DFT results

We ran r²SCAN on Mn5Ga2Si (Cmcm) and found that its shear modulus of elasticity is 70 GPa and its elastic modulus (E) is 169 GPa.
When orthorhombic RuSi$_2$ (Cmce, orthorhombic) is calculated with PBEsol, the shear modulus of elasticity is 118 GPa and the elastic modulus (E) is 295 GPa.